Simulation summary

The (10-10) facet of Ti2NbRu6Al3 (P-3m1) (7.4 Å film) was studied in r²SCAN, where its mean distance to the nearest neighbour equals 2.511 Å, its distance between the film's outermost nuclei equals 6.075 Å and its shortest distance between two atoms equals 2.400 Å.
The (010) facet of CrAs2 (Cmc21) (22.7 Å film) was studied in r²SCAN, where its mean distance to the nearest neighbour equals 2.439 Å, its distance between the film's outermost nuclei equals 21.89 Å and its shortest distance between two atoms equals 2.403 Å.
Within r²SCAN, the (11-20) surface of IrB (P-6m2) (13.6 Å film) is found to have a mean distance to the nearest neighbour of 2.158 Å, a distance between the film's outermost nuclei of 12.04 Å and a shortest distance between two atoms of 2.049 Å.
Within r²SCAN, the (001) facet of Ti2Nb2C3 (C2/m) (10.5 Å film) is found to have a mean distance to the nearest neighbour of 2.098 Å, a distance between the film's outermost nuclei of 8.924 Å and a shortest distance between two atoms of 2.034 Å.
The (010) surface of AgTl2CrCl6 (C2/m) (10.3 Å film) was studied in GGA-PBEsol, where its mean distance to the nearest neighbour equals 2.480 Å, its distance between the film's outermost nuclei equals 10.19 Å and its shortest distance between two atoms equals 2.284 Å.
Within r²SCAN, the (010) facet of IrRhGe4 (I41/amd) (8.3 Å film) is found to have a mean distance to the nearest neighbour of 2.501 Å, a distance between the film's outermost nuclei of 6.304 Å and a shortest distance between two atoms of 2.479 Å.
The (10-11) facet of LaY4Al2 (R-3m) (13.5 Å film) was studied in r²SCAN, where its mean distance to the nearest neighbour equals 3.129 Å, its distance between the film's outermost nuclei equals 11.78 Å and its shortest distance between two atoms equals 3.013 Å.
Within r²SCAN, the (100) facet of HfZrTi2As2 (I4mm) (7.5 Å film) is found to have a mean distance to the nearest neighbour of 2.697 Å, a distance between the film's outermost nuclei of 5.912 Å and a shortest distance between two atoms of 2.656 Å.
Within HSE, the (100) facet of In3Al2P2As3 (Imm2) (8.2 Å film) is found to have a mean distance to the nearest neighbour of 2.483 Å, a distance between the film's outermost nuclei of 7.050 Å and a shortest distance between two atoms of 2.332 Å.
Within GGA-PBEsol, the (010) surface of Pb4SnSTe4 (Cm) (4.6 Å film) is found to have a mean distance to the nearest neighbour of 2.896 Å, a distance between the film's outermost nuclei of 2.579 Å and a shortest distance between two atoms of 2.589 Å.
The (001) facet of V3Zn2N (P4132) (8.1 Å film) was studied in r²SCAN, where its mean distance to the nearest neighbour equals 2.098 Å, its distance between the film's outermost nuclei equals 7.310 Å and its shortest distance between two atoms equals 1.804 Å.
The (110) facet of EuHg (Pm-3m) (5.4 Å film) was studied in GGA-PBEsol, where its mean distance to the nearest neighbour equals 3.160 Å, its distance between the film's outermost nuclei equals 2.765 Å and its shortest distance between two atoms equals 3.160 Å.
Within r²SCAN, the (11-20) facet of SrPd2In (P63/mmc) (9.2 Å film) is found to have a mean distance to the nearest neighbour of 2.791 Å, a distance between the film's outermost nuclei of 6.995 Å and a shortest distance between two atoms of 2.666 Å.
The (100) facet of Na2MgSnSe4 (I-4) (6.9 Å film) was studied in GGA-PBEsol, where its mean distance to the nearest neighbour equals 2.629 Å, its distance between the film's outermost nuclei equals 6.324 Å and its shortest distance between two atoms equals 2.465 Å.
The (11-20) facet of HgZnO2 (R-3m) (9.6 Å film) was studied in r²SCAN, where its mean distance to the nearest neighbour equals 1.982 Å, its distance between the film's outermost nuclei equals 8.243 Å and its shortest distance between two atoms equals 1.939 Å.
Within r²SCAN, the (001) facet of AgCu (Cmmm) (6.9 Å film) is found to have a mean distance to the nearest neighbour of 2.544 Å, a distance between the film's outermost nuclei of 5.663 Å and a shortest distance between two atoms of 2.377 Å.
The (010) facet of LaInO3 (P21/m) (6.1 Å film) was studied in HSE, where its mean distance to the nearest neighbour equals 2.110 Å, its distance between the film's outermost nuclei equals 4.427 Å and its shortest distance between two atoms equals 2.017 Å.
Within r²SCAN, the (10-10) facet of YZrP2 (R-3m) (6.6 Å film) is found to have a mean distance to the nearest neighbour of 2.554 Å, a distance between the film's outermost nuclei of 5.800 Å and a shortest distance between two atoms of 2.447 Å.
Within GGA-PBEsol, a slab model of the (110) surface of TiAg2Al (about 8 Å thick, with Ta for the outermost Ti) is found to have a mean distance to the nearest neighbour of 2.668 Å, a height between the outermost atoms of 6.749 Å and a distance from a replaced site to the nearest atom of the rest of the film of 2.730 Å.
Within r²SCAN, the (100) surface of Ga4AlPSb4 (Imm2) (8.5 Å film) is found to have a mean distance to the nearest neighbour of 2.554 Å, a distance between the film's outermost nuclei of 7.507 Å and a shortest distance between two atoms of 2.339 Å.
Within HSE, the (11-20) facet of NaBC (P63/mmc) (7.0 Å film) is found to have a mean distance to the nearest neighbour of 1.839 Å, a distance between the film's outermost nuclei of 6.994 Å and a shortest distance between two atoms of 1.408 Å.
Within r²SCAN, the (001) facet of TiRh2 (Pnma) (15.6 Å film) is found to have a mean distance to the nearest neighbour of 2.509 Å, a distance between the film's outermost nuclei of 14.18 Å and a shortest distance between two atoms of 2.356 Å.
Within HSE, the (11-20) facet of InAlAs2 (P3m1) (4.1 Å film) is found to have a mean distance to the nearest neighbour of 2.449 Å, a distance between the film's outermost nuclei of 2.753 Å and a shortest distance between two atoms of 2.401 Å.
The (110) facet of RuOsTe4 (P2/m) (6.4 Å film) was studied in r²SCAN, where its mean distance to the nearest neighbour equals 2.559 Å, its distance between the film's outermost nuclei equals 4.460 Å and its shortest distance between two atoms equals 2.527 Å.